Simulation summary

At the r²SCAN+rVV10 level, (Mg, W) co-doped layered hexagonal GaN with 6.25% Mg and 2.08% W on the cation sites, layers held flat (relaxed lattice parameters and positions (zero stress), one Ga44Mg3WN48 SQS, no configurational averaging) shows an effective coordination number of Ga of 3.6, a mean bond length of Ga of 1.946 Å, an effective coordination number of Mg of 4.1, a mean bond length of Mg of 2.065 Å, an effective coordination number of W of 4.1 and a mean bond length of W of 1.909 Å.
At the r²SCAN+rVV10 level, rock salt-type GaN:Li,P (8.33% Li, 8.33% P, relative to all cations) (relaxed lattice parameters and positions (zero stress), one Ga40Li4P4N48 SQS, no configurational averaging) shows an effective coordination number of Ga of 5.3, a mean bond length of Ga of 2.073 Å, an effective coordination number of P of 4.6, a mean bond length of P of 1.743 Å, an effective coordination number of Li of 5.1 and a mean bond length of Li of 2.176 Å.
According to r²SCAN+rVV10, (Zn, Zr) co-doped layered hexagonal GaN with 8.33% Zn and 8.33% Zr on the cation sites, layers held flat (on a wurtzite-phase (0001) template at 0% epitaxial strain, single quasirandom Ga40Zn4Zr4N48 supercell) has an effective coordination number of Ga of 3.1, a mean bond length of Ga of 1.859 Å, an effective coordination number of Zn of 3.0, a mean bond length of Zn of 1.915 Å, an effective coordination number of Zr of 3.9 and a mean bond length of Zr of 2.031 Å.
At the r²SCAN+rVV10 level, tetragonal (P42/nmc) ZrO2 with Ga on 3.12% of the cation sites and V on 3.12% of the cation sites (stress-free, one quasi-random Zr30GaVO64 cell) shows an effective coordination number of Ga of 4.1, a mean bond length of Ga of 1.909 Å, an effective coordination number of Zr of 6.6, a mean bond length of Zr of 2.146 Å, an effective coordination number of V of 4.0 and a mean bond length of V of 1.745 Å.
According to r²SCAN+rVV10, (Zn, Ti) co-doped layered hexagonal GaN with 8.33% Zn and 8.33% Ti on the cation sites, layers held flat (on a wurtzite-phase (0001) template at +2% epitaxial strain, single quasirandom Ga40Zn4Ti4N48 supercell) has an effective coordination number of Ga of 3.3, a mean bond length of Ga of 1.898 Å, an effective coordination number of Zn of 3.1, a mean bond length of Zn of 1.940 Å, an effective coordination number of Ti of 3.9 and a mean bond length of Ti of 1.932 Å.
According to r²SCAN+rVV10, (Mg, Hf) co-doped layered hexagonal GaN with 16.7% Mg and 16.7% Hf on the cation sites, layers held flat (on a wurtzite-phase (0001) template at 0% epitaxial strain, single quasirandom Ga32Mg8Hf8N48 supercell) has an effective coordination number of Ga of 3.2, a mean bond length of Ga of 1.870 Å, an effective coordination number of Mg of 3.5, a mean bond length of Mg of 1.992 Å, an effective coordination number of Hf of 4.1 and a mean bond length of Hf of 2.033 Å.
At the r²SCAN+rVV10 level, zinc blende GaN with Ca on 18.8% of the cation sites and compensating vacancies on 6.25% of the N sites (stress-free, one quasi-random Ga39Ca9N45 cell) shows an effective coordination number of Ga of 3.8, a mean bond length of Ga of 1.941 Å, an effective coordination number of Ca of 3.3, a mean bond length of Ca of 2.265 Å, an effective coordination number of N of 3.5 and a mean bond length of N of 1.954 Å.